Calculated properties

At the DFT-PBEsol level, Ga1 O3 Sc1 (C2/m, No. 12) (-3% uniaxial strain along [100]) shows an elastic strain energy of 5.143 meV/atom and a longitudinal stress in uniaxial tension (+) or compression (−) of -4.279 GPa.